Simulation summary

formula & symmetry & theory & ΔEf [eV atom⁻¹] \\
\hline
BaSrHf3S8 & Cm & LDA & -2.00 \\